First-principles data

* Co1 F6 Na2 Zn1 (space group P2_1/c, monoclinic): r2SCAN+U average spin moment per Co atom including induced moments 3 Bohr magnetons